Computed values

* MgHfNiZn (#216), In atom occupying a Mg lattice site (InMg), 1 in 8: r2SCAN+SOC DOS near E_F (about ±0.4 eV) 0.446 states/eV per atom
* Hf2Pd9Sn (#123): HISS DOS near E_F (about ±0.4 eV) 0.129 states/eV per atom